{"compound": "molybdenum sulfide selenide", "system": "two-dimensional (2D) nanosheet", "method": "SCAN", "remark": "doubtful", "ionisation energy [eV]": 5.67}
{"compound": "ordered W0.25Mo0.75S0.25Se1.75", "system": "two-dimensional (2D) nanosheet, in-plane εxx = εyy = -1%", "method": "WC", "remark": "doubtful", "ionisation energy [eV]": 5.41}
{"compound": "HfS2", "system": "sheet", "method": "LAK", "ionisation energy [eV]": 6.96}
{"compound": "ordered W0.5Mo0.5S2", "system": "two-dimensional (2D) nanosheet, same cell size and shape as WMoSe4", "method": "PBE0@PBE", "ionisation energy [eV]": 6.15}
{"compound": "Ge2S3Se", "system": "sheet", "method": "DFT-LDA", "remark": "doubtful", "ionisation energy [eV]": 5.92}
{"compound": "Sn3HfSe8", "system": "two-dimensional (2D) nanosheet, in-plane εxx = εyy = +2%", "method": "DFT-LDA", "ionisation energy [eV]": 6.16}
{"compound": "GeBi2Te4", "system": "sheet", "method": "HSE06@PBE", "remark": "doubtful", "ionisation energy [eV]": 4.85}
{"compound": "BiAsSe2Te", "system": "two-dimensional (2D) nanosheet", "method": "GGA-PBE", "remark": "doubtful", "ionisation energy [eV]": 5.85}
{"compound": "MoTe2", "system": "sheet", "method": "PW91", "ionisation energy [eV]": 4.93}
{"compound": "GaBi3Se3Te3", "system": "two-dimensional (2D) nanosheet", "method": "GGA-PBE", "remark": "doubtful", "ionisation energy [eV]": 5.49}
{"compound": "Ga2SeS", "system": "sheet", "method": "HSE06@PBE", "remark": "doubtful", "ionisation energy [eV]": 6.67}
{"compound": "WSSe", "system": "sheet, +2% biaxial strain in its plane", "method": "GGA-PBE", "remark": "doubtful", "ionisation energy [eV]": 5.70}
{"compound": "SnSb2Te4", "system": "two-dimensional (2D) nanosheet", "method": "HSE", "remark": "doubtful: the step to a band edge, which was taken from another method's bands, may not hold here", "ionisation energy [eV]": 4.93}
{"compound": "Bi2PbTe4", "system": "two-dimensional (2D) nanosheet", "method": "GGA-PBEsol", "ionisation energy [eV]": 5.42}
{"compound": "chromium(III) oxychloride", "system": "two-dimensional (2D) nanosheet", "method": "GGA-PBE", "ionisation energy [eV]": 5.59}
{"compound": "Sb2SeTe2", "system": "two-dimensional (2D) nanosheet, in-plane εxx = εyy = +4.8%", "method": "r²SCAN", "ionisation energy [eV]": 5.43}